First-principles data

Calculations on one Sn atom on defect-free freestanding single-layer 1T-SnS₂ (as adsorbed) with r2SCAN+rVV10 (remark: this method missed its lab check) yield a distance from the sheet's mid-plane of 3.13 Å.